Simulation summary

Ir(111), with a quarter layer of O in fcc hollows (2×2), band of the Pt-C stretch of CH3 bonded to Pt (2 modes per cell) at the reacting site after the step Pt(MeCp)Me3 → C9H15Pt* + H* (Pt(MeCp)Me3 dissociates at a C-H bond of the ring's methyl), 1.0 nm² cell by PBEsol (remark: such values missed their lab check in r2SCAN+rVV10; the product may have lower forms) => intensity-weighted band center in the harmonic approximation 567 cm⁻¹
ordered Hf0.5Zr0.5O2 (P2_1), substitutional Sr on the Hf site, ordered alloy, elemental reference states for all atomic chemical potentials by HSE06 (remark: a hybrid suits this metal reservoir poorly; not checked against measurements) => defect formation enthalpy with the Fermi energy at midgap 4.29 eV, stable charge state q at midgap E_F -2 e, defect formation energy ΔH_D,q (q = 0, E_F = E_V) 7.58 eV, defect formation energy ΔH_D,q (q = -2, E_F = E_V) 10.03 eV
amorphous multicomponent oxide with In, Ga and Zn cations in a mole ratio of 2:3:1, O atom (bonded to 3 In; to 3 In and 1 Zn without the defect; 2.85 Å from the defect) at an O vacancy (charge +2; the missing O was bonded to 2 In, 1 Ga and 1 Zn; nearest metals In at 2.3 Å, In at 2.6 Å, Zn at 2.7 Å, Ga at 2.7 Å and In at 3.4 Å) by r2SCAN (remark: such values missed their lab check; a learned potential made the glass) => ¹⁷O quadrupolar coupling constant C_Q 4.44 MHz, electric field gradient asymmetry parameter 0.42
B diffusion along the Σ11 (332)[1-10] symmetric tilt grain boundary in bcc W by RPBE (remark: the same calculation in r2SCAN missed its lab check) => energy of substitutional B relative to the lowest-energy B configuration there 1.07 eV, interstitial B energy relative to the most stable B site there 0.00 eV
shorted metal-ferroelectric-metal structure of Pca2_1 ZrO2(001) with Ti-terminated TiN(111) as top and bottom electrodes, 8 cation planes thick, rock-salt TiN strained to fit the film, abrupt single-domain model, polarization counted from cubic fluorite, with 1/2 O added and 1/2 H added for each outermost cation at its top interface, polarized away from the top interface by LDA on r2SCAN+rVV10 geometries (remark: the same calculation in HSE06 missed its lab check; a band edge is near the Fermi level in r2SCAN+rVV10, so carriers may spill into the film; electrons in the film probably pin an interface's barrier) => conduction-band offset from the electrode Fermi level (P away from the interface) 0.69 eV, electron barrier height for polarization directed toward the interface 0.22 eV, hole barrier Φ_h at the interface with negative bound polarization charge 3.13 eV, φ_Bp at the interface where P points from the film into the electrode 3.60 eV
wurtzite gallium mononitride, substitutional In on the Ga site neighboring the H interstitial, charge +1, atom: In with 4 N at 2.08 to 2.23 Å, part of the defect by r2SCAN ΔSCF (remark: such values missed their lab check, which had only other elements) => In 3d core-level binding energy shift relative to substitutional In on the Ga site in charge state 0 1.03 eV, initial-state contribution to the In 3d core-level shift relative to substitutional In on the Ga site in charge state 0 0.98 eV, final-state relaxation contribution to the In 3d BE shift (reference: In on the Ga sublattice at charge 0) 0.05 eV
CdTe (F-43m) with Cu on 6.25% of the Cd sites (9.0×10²⁰ cm⁻³), periodic array of neutral dopants, at the undoped r2SCAN+rVV10 lattice, no spin-orbit coupling by LAK on r2SCAN geometries (remark: not checked against measurements; the mass is rough, as the band is strongly mixed) => v_doped/v_undoped (band velocity at the Fermi surface, supercell folding corrected) 0.94
H-terminated Si0.5Ge0.5(100)-(2×1) (one H per dimer atom), C atom (in C4H10AlO; bonded to 3 H and Al) of the adsorbed product of the step Si-H* + AlMe2(OiPr) → Si-AlMe(OiPr)* + CH4, coverage 0.82 × 10¹⁴ cm⁻² by r2SCAN+rVV10 (remark: one random arrangement of the alloy; the product may have lower forms) => d_C-H 1.09 Å, d_C-Al 1.94 Å, vertical position with respect to the top non-H surface atom prior to adsorption 2.7 Å
Si_Al at the RuAl(110)//Ti(0001) CSL interface, substitution at the Al site under greatest compression, one solute per 1.26 nm², 10:18 surface-cell ratio, relative rotation 5.3°, Ti under -2.2% and -4.2% strain by r2SCAN (remark: not checked against measurements; an idealized interface, with no sites tried inside the Ti; a lower structure may exist; a lower, rearranged form isn't counted) => segregation energy from substitutional solution in the RuAl bulk (negative when the solute is bound) 0.21 eV
the aqueous oxidation of the Si-Si bond of Si(OH)3-SiH2SiH3 (a cluster model of silicon) by HO2⁻, 3 further explicit waters, etchant at 1 mol/L, multistep oxidation by LC-ωPBE-D3(BJ)/SMD//B3LYP-D4 (remark: this method missed its lab check) => Δ‡G at 25 °C (greatest increase from the reactants or any preceding local minimum) 64.2 kJ/mol, log10(k_Eyring/s⁻¹) per bond at 25 °C with 1 mol/L etchant 1.5
(Ca, Hf) co-doped layered hexagonal AlN with 8.33% Ca and 8.33% Hf on the cation sites, layers held flat, Al40Ca4Hf4N48 SQS supercell, one configuration, coherent with wurtzite (0001) at -1% biaxial strain by r2SCAN+rVV10 (remark: not checked against measurements) => ΔE relative to the wurtzite film 436.6 meV per formula unit
gas-phase reaction B(SiCl3)Cl2 → BCl2 + SiCl3 by a collision-limit estimate on ωB97M-V//PBE0-D3(BJ) (remark: not checked against measurements) => log10 k_∞ (s⁻¹), upper bound, 200 °C -21.8, log10 k_∞ (s⁻¹), upper bound, 300 °C -14.7, log10 k_∞ (s⁻¹), upper bound, 400 °C -9.7
elementary step Co(CH2CHCH2)(CO)3* → Co(CH2CHCH)(CO)3* + H* on the H-precovered (8.1 per nm²) Si-terminated CoSi2(111) surface, surface cell area 1.49 nm² by RPBE//rev-vdW-DF2 (remark: the layer has a lower arrangement that the search missed; the barrier may be far too high, as the path may not begin at the reactant's lowest pose; it binds differently on the clean surface) => ΔE_TS relative to the clean surface (gas-phase reference for both) 0.08 eV
unsupported 6-cation-layer slab model of the rutile (P42/mnm) SnO2 (110) surface, 2×1 cell, bare, 1 Ti_Sn per 43 Å² cell, dopants in the middle layers by r2SCAN+rVV10 (remark: not checked against measurements) => average ECN of Ti 6.0, mean Ti bond distance 1.989 Å, ⟨q_Bader⟩ of Ti 2.40 e, mean bond-vector change far from the dopant atoms 0.00 Å
rutile GeO2 (P42/mnm), As on Ge's site next to a vacancy of Ge, charge -2, spin 1/2, about C1 symmetry, nucleus: Ge with 6 O at 1.87 to 1.92 Å, 1.92 Å from the atom with the most spin by HSE06 (remark: the isotropic part lacks core polarization) => ⁷³Ge principal hyperfine coupling constant of smallest magnitude 10.7 MHz, ⁷³Ge principal hyperfine coupling constant of intermediate magnitude 10.9 MHz, ⁷³Ge A-tensor eigenvalue of largest magnitude 11.6 MHz
wurtzite GaN with Nd on 33.3% of the cation sites, stress-free, one quasi-random Ga32Nd16N48 cell, single domain by LDA (remark: not checked against measurements) => elastic constant C11 202 GPa, elastic constant C12 113 GPa, elastic constant C13 115 GPa, elastic constant C33 225 GPa, elastic constant C44 46 GPa
6-atom Sn cluster on the bare TiC(100) surface, lowest-energy isomer identified, without surface reaction by PBEsol (remark: the same calculation in r2SCAN+rVV10 missed its lab check; a larger cell may hold a lower, longer shape) => cluster binding energy per atom vs. separated adatoms on the surface (positive = bound) 0.93 eV, E_detach (one atom to an isolated adatom) 0.88 eV, splitting energy into 4-atom + 2-atom adsorbed clusters 0.46 eV, splitting energy into 3-atom + 3-atom adsorbed clusters 0.67 eV
Ga2O3 with an amorphous structure, Ga atom (with a share of the trapped electrons; neighbours O at 1.87, 1.89 and 1.92 Å; nearest metal Ga at 2.46 Å; 1.53 Å from the defect) at an O vacancy (charge 0; the missing O was bonded to 3 Ga; nearest metals Ga at 1.4 Å, Ga at 1.5 Å, Ga at 2.8 Å, Ga at 3.2 Å and Ga at 3.3 Å) by HSE06 ΔSCF on r2SCAN geometries (remark: not checked against measurements; a learned potential made the glass) => ΔBE(Ga 2p) relative to the Ga mean in the defect-free film -0.57 eV
β-Si3N4(0001) with NH2 at 6.0 × 10¹⁴ cm⁻² and NH at 6.0 × 10¹⁴ cm⁻², reaction N-SiH2Me* + NH3 → N-SiHMe(NH2)* + H2 (co-reactant's ligand exchange; following N-H* + SiH3Me → N-SiH2Me* + H2; the grafted Si is bonded to one NH of the surface), 1.50 nm² supercell by HSE06-D3(BJ)//r2SCAN+rVV10 (remark: r2SCAN+rVV10 missed its lab check on barriers) => barrier height ΔE‡ referenced to the adsorbed reactant state 1.61 eV, transition state energy E_TS referenced to the non-interacting reactants 1.30 eV, back-reaction barrier from the surface-bound products 1.76 eV, overall kinetic barrier (largest E_later − E_earlier over all pairs of states, counting desorption) 1.61 eV
monoclinic (P21/c) ZrO2 with Sc on 12.5% of the cation sites and W on 6.25% of the cation sites, stress-free, one quasi-random Zr26Sc4W2O64 cell by r2SCAN+rVV10 (remark: not checked against measurements) => orientationally averaged ε_∞ 4.99
gaseous TiHCl2, name: dichlorohydridotitanium by G0W0@ωB97X-D3(BJ)//ωB97X-D3(BJ) (remark: not checked against measurements) => E_B of occupied level 7 (numbered from the HOMO, degenerate levels grouped) 13.1 eV, E_B of occupied level 8 (numbered from the HOMO, degenerate levels grouped) 13.7 eV, E_B of occupied level 9 (numbered from the HOMO, degenerate levels grouped) 13.8 eV, E_B of occupied level 10 (numbered from the HOMO, degenerate levels grouped) 24.7 eV
the reaction CH* → C* + H* on Al/Co-terminated CoAl(110) by rev-vdW-DF2 (remark: not checked against measurements) => reaction energy at infinite separation of the adsorbed species -0.14 eV
indium gallium zinc oxide, O PKA, layered, Ga/Zn-ordered structure, axes b < a < c, bonded to 3 In and 1 Zn, 182-atom cell at 0 K, kicked along [-0.74 1 -0.52], 51° from pointing at a bonded neighbour, on a line that passes 0.7 Å from the Ga atom 3.8 Å ahead, one trajectory after a recoil of 17.2 eV by RPBE on r2SCAN geometries (remark: not checked against measurements; may depend on the k-points and the cell's size) => stored energy of the relaxed damage 5.47 eV
gaseous Co(CO)(NO)(py), name: carbonyl(nitrosyl)(pyridine)cobalt by binary-encounter-Bethe (BEB) theory on G0W0 levels//ωB97X-D3(BJ) (remark: not checked against measurements; spin-contaminated) => total EI cross section (8 eV) 0.186 Å², total EI cross section (10 eV) 0.901 Å², total EI cross section (12 eV) 1.81 Å², total EI cross section (15 eV) 3.61 Å², total EI cross section (20 eV) 7.94 Å², total EI cross section (30 eV) 14.9 Å²
amorphous multicomponent oxide with In, Ga and Zn cations in a mole ratio of 5:1:6, O atom (neighbours Zn at 1.92 Å (which has 4 O), Zn at 1.96 Å (4 O), Zn at 2.08 Å (3 O), In at 2.16 Å (6 O); 2.92 Å from the defect) at an O vacancy holding one H (charge -1; as H on metal; the missing O was bonded to 1 In, 1 Ga and 2 Zn; nearest metals Ga at 1.5 Å, Zn at 1.9 Å, In at 2.0 Å, Zn at 2.7 Å and Zn at 2.8 Å) by HSE06 on r2SCAN geometries (remark: such values missed their lab check; a learned potential made the glass; it may ionize in a larger cell; metals trap two of the electrons, and in HSE06 such forms are almost never as stable as charge +1) => ¹⁷O quadrupolar coupling constant C_Q -1.98 MHz, electric field gradient asymmetry parameter 0.73
the reaction CH3CHCH2NCH3* → CH3CHCHNCH3* + H* on Al/Cu-terminated θ-CuAl2(101) by harmonic transition-state theory on RPBE//rev-vdW-DF2 => log10 of the reverse reaction rate per site in s⁻¹ at unit coverages and 300 °C 3.7
monoclinic hafnium(IV) oxide (P2_1/c), substitutional N on the O site neighboring substitutional Sc on the Hf site, charge -1, spin 1/2, on the O site with 4 Hf at a mean 2.20 Å, about C1 symmetry, nucleus: O with 4 Hf at 2.12 to 2.29 Å, 2.61 Å from the atom with the most spin by PBEsol on HSE06 geometries (remark: this charge is never the stable one; the sign means little, as η is near 1) => ¹⁷O quadrupole coupling constant -0.70 MHz
diamond-cubic germanium, substitutional S neighboring substitutional Si, at the measured lattice, charge +1, spin 1/2, about Cs symmetry, nucleus: Si with 1 S at 2.26 Å and 3 Ge at 2.39 to 2.43 Å, part of the defect, 4.2 Å from the atom with the most spin by HSE06 => Voronoi spin population of the atom 0.013 electrons, l = 1 component of the spin population in the atom's PAW sphere 0.003 electrons, d-orbital spin population in the atom's PAW sphere 0.001 electrons
gaseous CoCp(N2), name: (cyclopentadienyl)(dinitrogen)cobalt by G0W0@ωB97X-D3(BJ)//ωB97X-D3(BJ) (remark: not checked against measurements) => E_B of occupied level 7 (numbered from the HOMO, degenerate levels grouped) 8.8 eV, E_B of occupied level 8 (numbered from the HOMO, degenerate levels grouped) 8.9 eV, E_B of occupied level 9 (numbered from the HOMO, degenerate levels grouped) 10.0 eV, E_B of occupied level 10 (numbered from the HOMO, degenerate levels grouped) 10.3 eV, E_B of occupied level 11 (numbered from the HOMO, degenerate levels grouped) 12.8 eV, E_B of occupied level 12 (numbered from the HOMO, degenerate levels grouped) 13.0 eV
alpha-aluminum(III) oxide, substitutional Cl on the O site neighboring substitutional La on the Al site, charge 0, spin 1/2, about C1 symmetry, nucleus: O with 4 Al at 1.80 to 1.99 Å, 3.34 Å from the atom with the most spin by r2SCAN on HSE06 geometries (remark: this charge is never the stable one) => ¹⁷O quadrupole coupling constant 3.23 MHz, Voronoi spin population of the atom 0.093 electrons
gaseous YCp2Br, name: bromobis(cyclopentadienyl)yttrium by binary-encounter-Bethe (BEB) theory on Hartree-Fock orbitals with an ωB97M-V threshold (remark: not checked against measurements) => rate coefficient for ionization by electron impact (Maxwell–Boltzmann distribution, k_BT_e = 2 eV) 1.3e-15 m³/s, rate coefficient for ionization by electron impact (Maxwell–Boltzmann distribution, k_BT_e = 3 eV) 8.6e-15 m³/s, rate coefficient for ionization by electron impact (Maxwell–Boltzmann distribution, k_BT_e = 5 eV) 4.8e-14 m³/s, rate coefficient for ionization by electron impact (Maxwell–Boltzmann distribution, k_BT_e = 10 eV) 2.2e-13 m³/s
cubic gallium monoarsenide, substitutional N on the As site neighboring the H interstitial, charge 0, C3v symmetry, local vibrational mode: the 2nd highest of 4, a bend or wag of H across its bond to N, 2-fold degenerate by r2SCAN => harmonic frequency shift on replacing the defect's hydrogen with deuterium -261.0 cm⁻¹, H/D wavenumber ratio in the harmonic approximation on deuteration of the defect 1.370, harmonic ¹⁴N → ¹⁵N isotope shift for the defect N atom -1.5 cm⁻¹